Simulation summary

Crystal  System  Theory  Remark  Result
initially bare Si(100), with buckled dimers (p(2×2)), after adsorbing 8.5 I per nm²  1.18 nm² cell  r2SCAN+rVV10  a rebuilt layer, which a real surface needn't reach  mean q_Bader(Si) before modification, lifted surface Si bonded to 3 added I atoms 0.32 e; ⟨q_Bader⟩ after modification, lifted surface Si bonded to 3 added I 1.23 e; mean Si–Si back-bond length before modification (intact bonds, lifted surface Si bonded to 3 added I) 2.338 Å; average length of the intact Si–Si back bonds after surface modification, for a lifted surface Si bonded to 3 added I 2.449 Å
amorphous gallium zinc oxide with an atomic Ga:Zn ratio of 2:1  O atom (bonded to 2 Ga and 1 Zn; 2.93 Å from the defect) at an O vacancy holding one H (charge -1; as H on metal; the missing O was bonded to 2 Ga and 2 Zn; nearest metals Ga at 1.6 Å, Ga at 2.1 Å, Zn at 2.4 Å, Zn at 3.3 Å and Zn at 3.4 Å)  r²SCAN  such values missed their lab check; a learned potential made the glass; metals trap two of the electrons; includes a lasting rearrangement of the glass  ¹⁷O quadrupole coupling constant (C_Q) 5.53 MHz; EFG asymmetry parameter η 0.18